Computed values

In-Ga-Zn oxide (amorphous, 1:1:4 metal atomic ratio), O atom (neighbours Zn at 1.93 Å (which has 4 O), Zn at 2.04 Å (5 O), Zn at 2.05 Å (5 O), Zn at 2.14 Å (5 O); 2.7 Å from the defect) at interstitial H (charge -1; as H on metal; nearest metals Zn at 1.6 Å, Zn at 1.8 Å, Zn at 2.7 Å, Zn at 3.0 Å and Ga at 3.1 Å) by r2SCAN ΔSCF (remark: not checked against measurements; a learned potential made the glass; usually not the lowest form at this charge; without the cell's charged background, about 0.2 eV higher per unit of positive charge) => XPS chemical shift ΔEb of the O 1s level relative to its mean in the defect-free film -1.17 eV
amorphous Ga-Zn-O with Ga:Zn = 1:5, Zn atom (bonded to 4 O; 3.43 Å from the defect) at interstitial H (charge -1; as H on metal; nearest metals Zn at 1.6 Å, Zn at 1.6 Å, Zn at 2.8 Å, Zn at 2.9 Å and Zn at 3.2 Å) by HSE06 on r2SCAN geometries (remark: such values missed their lab check; a learned potential made the glass; usually not the lowest form at this charge; includes a lasting rearrangement of the glass) => ⁶⁷Zn NMR quadrupolar coupling parameter C_Q 25.3 MHz
diamond-cubic Ge [Fd-3m], Ga on Ge's site next to S on Ge's site, at the measured lattice, charge 0, spin 1/2, about C3v symmetry, nucleus: Ge with 4 Ge at 2.45 Å, 7.94 Å from the atom with the most spin, mean of 6 alike by PBEsol on HSE06 geometries (remark: the cell is far too small for this state; sensitive to the k-mesh; the isotropic part lacks core polarization) => a_iso(⁷³Ge) -12.8 MHz, b(⁷³Ge) (hyperfine tensor with A∥ = a + 2b) -0.21 MHz
interstitial F at the coincidence interface of IrAl(110) with Ta-terminated WC-type TaN(0001), preferred site, area per solute 1.14 nm², surface cell ratio 9:16, relative rotation 5.9°, residual TaN strain -0.4% / -4.2% by r²SCAN (remark: an idealized interface, with no sites tried inside the TaN) => solute-to-nearest-Al distance for the F solute 1.76 Å, solute-to-nearest-Ta distance for the F solute 2.05 Å, Bader charge of the F solute -0.91 e, fluorine solute atomic volume from Voronoi analysis 10.6 Å3
wurtzite AlN with Zr on 6.25% of the cation sites and compensating vacancies on 2.08% of the cation sites, (0001) film at +3% biaxial strain, one quasi-random Al44Zr3N48 cell, uniform polarization reversal through the layered hexagonal structure by HSE06 on r2SCAN+rVV10 geometries (remark: not checked against measurements) => polarization reversal barrier 140.1 meV per formula unit
Pd_1 on Cu(100) by GGA-PBEsol (remark: the same calculation in r2SCAN+rVV10 missed its lab check on barriers) => minimum activation energy for surface diffusion by hopping 0.762 eV, adatom–surface atom exchange barrier, Eex 0.943 eV
(101̄4) surface of MgCl₂, reaction Mg(tfac)2* → Mg vacancy + Mg(tfac)2(g) (tfac = trifluoroacetylacetonate) at a top Mg atom (originally bonded to 5 Cl), 1.56 nm² surface cell by r2SCAN+rVV10 (remark: not checked against measurements) => energy change on desorption of the etch product 2.44 eV
In-Ga-Zn oxide (amorphous, 5:1:6 metal atomic ratio), Zn atom (bonded to 3 O; to 4 O without the defect; 2.88 Å from the defect) at an O vacancy (charge +2; the missing O was bonded to 1 In and 3 Zn; nearest metals Zn at 2.2 Å, In at 2.3 Å, Zn at 2.3 Å, Zn at 2.9 Å and Zn at 3.7 Å) by r²SCAN (remark: such values missed their lab check; a learned potential made the glass; includes a lasting rearrangement of the glass) => ⁶⁷Zn NMR quadrupolar coupling parameter C_Q 55.1 MHz, ηQ 0.47
Al+Ta co-substituted HfO₂ with the tetragonal P42/nmc structure (cation-site fractions: 6.25% Al, 6.25% Ta), +2% biaxial strain relative to the polar phase's (001) plane, lowest-energy orientation for this phase, one Hf₂₈Al₂Ta₂O₆₄ SQS cell by r²SCAN (remark: the same calculation in r2SCAN+rVV10 missed its lab check; the tetragonal cell is distorted, and is tetragonal only on average) => energy difference ΔE w.r.t. the monoclinic (m) film 93.7 meV per formula unit
the reaction SiH3Cl* → SiH2Cl* + H* on Si-terminated IrSi(011) (axes b < a < c) precovered with 19.1 Ir per nm², 1.57 nm² cell by harmonic transition-state theory on optB88-vdW//rev-vdW-DF2 (remark: the same calculation in rev-vdW-DF2 missed its lab check on clean surfaces' barriers; the saddle is mainly another motion than the bond's breaking) => log₁₀ of the surface reaction probability per collision from the gas phase at 300 °C 0.0
ZB indium(III) phosphide, phosphorus-on-indium antisite defect neighboring a beryllium-on-indium substitution (P(In)–Be(In)), charge-state-specific ground-state geometry by HSE => ΔE^f (q = 0, hydrostatic, ΔV/V0 = -1.5%) -245 meV, ΔE^f (q = 0, hydrostatic, ΔV/V0 = +1.5%) 229 meV, ΔEf at -2% biaxial strain in the (001) plane, lowest-energy defect orientation, q = 0 -325 meV, ΔEf at +2% biaxial strain in the (001) plane, lowest-energy defect orientation, q = 0 262 meV, change in defect formation energy at -1% strain under uniaxial stress along [110] for charge state 0, most favorable orientation -107 meV, change in defect formation energy at +1% strain under uniaxial stress along [110] for charge state 0, most favorable orientation 30 meV
initially bare rutile SnO₂(110) surface at HBr coverage of 3.1 nm⁻², 1.29 nm² surface cell by r2SCAN+rVV10 (remark: sensitive to the slab's thickness) => E_HOMO of the slab's top half (vs. vacuum level) -7.30 eV, local LUMO energy in the slab's upper half (vacuum level as zero) -5.57 eV
RuAl (ruthenium aluminide) [Pm3̄m], vacancy-assisted titanium migration, begun from Ti on an Ru site and an Ru vacancy, lowest pair configuration with Ti relocated to an Al site by PBEsol on r2SCAN geometries (remark: the same calculation in r2SCAN missed its lab check; an upper bound) => activation energy of diffusion at a fixed vacancy concentration 2.07 eV
tetragonal STO [I4/mcm], scandium-on-titanium substitution neighboring a scandium-on-titanium substitution (Sc(Ti)–Sc(Ti)), charge state 0 by r²SCAN => QTAIM charge of a single O atom 0.5 Å away from the defect centre -1.40 e, QTAIM charge of a single O atom 2.6 Å away from the defect centre -1.33 e, QTAIM charge of a single O atom 2.7 Å away from the defect centre -1.32 e, mean Bader charge on 2 O atoms at 2.8 Å from the defect centre -1.33 e, QTAIM charge of a single Sr atom 2.8 Å away from the defect centre 1.61 e, mean Bader charge on 2 O atoms at 2.9 Å from the defect centre -1.33 e
rutile (titania), vanadium-on-titanium substitution, charge 0, spin 1/2, about C2v symmetry, nucleus: O with 3 Ti at 1.93 to 2.00 Å, 5.45 Å from the atom with the most spin, mean of 4 alike by r2SCAN on HSE06 geometries (remark: its structure isn't quite that of the measured centre) => atomic spin population (Voronoi partitioning) 0.000 electrons
Sb in place of one N atom in the top plane of the N-terminated ε-TaN(10-11) surface, Sb relaxes off the site by r2SCAN+rVV10 on rescaled rev-vdW-DF2 geometries (remark: the same calculation in rev-vdW-DF2 missed its lab check on pure metals; metastable, as the impurity lies lower away from the site) => replacement energy of N by Sb (Sb from SbH₃ gas − 3/2 H₂, N to NH₃ gas − 3/2 H₂) -0.71 eV, segregation energy relative to the equivalent site 4.8 Å below the surface (negative if this site is favored) -9.62 eV
thermal ALD of nickel on Ni(111) from (η3-allyl)(η5-cyclopentadienyl)nickel, then N₂H₄, doses: 10 Pa for 2 s then 100 Pa for 10 s, with 5 s purges by a mean-field microkinetic model on RPBE//rev-vdW-DF2 (worse than guessing on published processes) (remark: this model missed its lab check; the model has no sink for the precursor's carbon, so any that stays limits growth; saturation is unsure, as dense layers rebuild the surface; no growth of Ni; that may be false, as this functional puts deposition too far uphill) => net areal density of Ni atoms added per cycle at 100 °C 0.00 atoms/nm², net areal density of Ni atoms added per cycle at 200 °C 0.00 atoms/nm², net areal density of Ni atoms added per cycle at 300 °C 0.00 atoms/nm², net areal density of Ni atoms added per cycle at 400 °C 0.00 atoms/nm²
near-interface Ge DB (three Ge back bonds) with extra H in GeO₂/Ge(001), depth in Ge = 0.8 Å, relative to interface 1 by r²SCAN (remark: one site in one model; a lower structure may be missing; not checked against measurements) => energy gained on binding H from an interstitial site 6.3 Å deep in the Ge (positive if bound), with EF at the Ge valence-band maximum 1.95 eV, binding energy with respect to the hydrogen interstitial 6.3 Å deep in the germanium (positive when bound) for a Fermi level in the middle of the germanium band gap 1.95 eV, binding energy Eb vs. H_i located 6.3 Å into the Ge (EF at the Ge CBM, positive = bound) 1.75 eV
aqueous conversion of [Mo(C2O4)(OH)2(H2O)2] (distorted octahedral, triplet, ligand bound by 2 carboxyl O) to [MoO(C2O4)(H2O)2] (square pyramidal, singlet, ligand bound by 2 carboxyl O), balanced by liquid water; ligand, in any protonation state: oxalate by PBE0-D3(BJ)/SMD//B3LYP-D4 with no outer waters (remark: not checked against measurements) => standard-state Gibbs free energy change (25 °C) 16.0 kJ mol⁻¹
HI adsorbed on Ru(0001) precovered with 1.9 (EtCp) per nm², 1.59 nm² cell by rev-vdW-DF2 (remark: this method missed its lab check on clean surfaces; an adsorbed state may be short-lived; the clean surface's cell may differ in width) => change in adsorption energy relative to the clean surface (positive = weaker binding) 0.09 eV
periclase (magnesia), sodium-on-magnesium substitution neighboring a lithium-on-magnesium substitution (Na(Mg)–Li(Mg)), charge -1, spin 1/2, about Cs symmetry, nucleus: Mg with 6 O at 2.03 to 2.12 Å, 2.11 Å from the atom with the most spin by PBEsol on HSE06 geometries (remark: HSE06, which gave the structure, may spread the hole too far; the isotropic part lacks core polarization) => ²⁵Mg isotropic hyperfine coupling constant 2.44 MHz, axial component b of the ²⁵Mg hyperfine tensor (A∥ = A_iso + 2b) -0.39 MHz
elementary step Ir(MeNC(Me)NMe)(CO)₂* → Ir(CH₃NC(CH₃)NCH₂)(CO)₂* + H* on a C₂H₅-precovered (5.0 nm⁻²) Ir(111) slab, 1.61 nm² cell, Me-amd: N,N'-dimethylacetamidinate by rev-vdW-DF2 (remark: this method missed its lab check on clean surfaces' barriers) => barrier height from the adsorbed reactant to the transition state 0.95 eV, TS energy vs. gas-phase reactant -0.37 eV, transition-state destabilization relative to the clean surface, both energies referenced to the gas (positive = less stable) 2.55 eV
In on Ti's site in amorphous Ti42Si8N50, mean over sites by r²SCAN (remark: not checked against measurements; a learned potential made the glass; sites were chosen for an easy hop of the host's atom) => activation barrier for a jump into an adjacent vacant Ti site 0.56 eV
gaseous P(SiH3), name: (silyl)phosphorus by binary-encounter-Bethe (BEB) theory on G0W0 levels//ωB97X-D3(BJ) (remark: not checked against measurements) => total ionization cross section at an incident electron energy of 70 eV 8.60 Å², total ionization cross section at an incident electron energy of 100 eV 7.86 Å², total ionization cross section at an incident electron energy of 200 eV 5.69 Å², total ionization cross section at an incident electron energy of 500 eV 3.10 Å², total ionization cross section at an incident electron energy of 1000 eV 1.82 Å²
wurtzite aluminum nitride [P6₃mc], vacancy on the nitrogen sublattice neighboring a calcium-on-aluminum substitution (V(N)–Ca(Al)), spin-polarized, total moment 1 μB at charge state +1 and 0 μB at charge state 0 by HSE => trap level Et − Ev (0/+) 1.73 eV, trap depth Ec − Et (0/+) 3.87 eV
zinc-blende ZnSe [F4̄3m], vacancy on the selenium sublattice neighboring a nitrogen-on-selenium substitution (V(Se)–N(Se)), charge +1, atom: Se with 4 Zn at 2.37 to 2.50 Å, 4.0 Å from the defect by HSE06 ΔSCF on r2SCAN geometries (remark: such values missed their lab check, which had only other elements) => Se 3d core-level binding energy shift from the defect-free crystal 0.54 eV
Σ9 (221) symmetric tilt grain boundary about the [11̄0] axis in CsCl-type NiAl with Mo in place of Ni, solute coverage 1.35 atoms/nm² by PBEsol + Landauer transport (remark: the same calculation in r2SCAN missed its lab check on pure metals' clean boundaries; a lower structure may exist; may not be converged) => increase in resistance-area product over the clean boundary 0.14 fΩ m², RA 1.20 fΩ m², mean electron reflectivity 56.2 %, Landauer conductance divided by cross-sectional area 0.4672 ×10¹⁵ S/m²
gaseous CoCp(C2Me2), name: (2-butyne)(cyclopentadienyl)cobalt by ωB97M-V//ωB97X-D3(BJ) (remark: not checked against measurements; a ground state's spin is unsure; spin-contaminated) => vertical ionization energy 7.24 eV
reaction Ru(Me-amd)2(CO)2* → Ru(Me-amd)(CO)2* + Me-amd* on Ru/Si-terminated CsCl-type RuSi(110), Me-amd: N,N'-dimethylacetamidinate by RPBE//rev-vdW-DF2 (remark: this method puts whole depositions too far uphill) => energy of reaction with all species adsorbed separately -2.26 eV
clean C54-TiSi₂(001), N atom (bonded to H, C and Si) of intact adsorbed SiH2(NHtBu)2, surface coverage 0.64 nm⁻² by RPBE ΔSCF on r2SCAN+rVV10 geometries (remark: its lab check passed, but had no case like this; the thin slab distorts; the surface is metastable, as it has a lower form; at best metastable, as a reacted form is lower) => EB(N 1s) (EF = 0, calibrated to one experimental line) 398.56 eV
TiAl (titanium aluminide) [P4/mmm], cleavage along the (110) plane, L1_0 structure, cleaved between layers 1.41 Å apart into Al- and Ti-terminated surfaces by PBEsol on rescaled r2SCAN geometries (remark: not checked against measurements; may be of another magnetic state) => ideal work of separation to form two surfaces relaxed with (1×1) periodicity 4.40 J/m^2, sum of the unrelaxed surface energies of the two cleavage faces (γ1 + γ2) 4.49 J/m^2, critical stress σc for rigid cleavage, estimated at the r²SCAN peak-stress opening 23.3 GPa
reaction Cu(hfac)(cod)* → Cu(cyclo[CCH₂CH₂CHCHCH₂CH₂CH])(hfac)* + H* on Al-terminated θ-CuAl₂(001) precovered with 3.8 C₂H₅ per nm², 1.83 nm² cell, cod: 1,5-cyclooctadiene, hfac: hexafluoroacetylacetonate by RPBE//rev-vdW-DF2 (remark: the barrier may be too high, as the path starts above the reactants' lowest state; the surface itself rearranges; the layer rearranges into a higher form than its reference, and a lower one may exist) => TS energy vs. gas-phase reactant 3.20 eV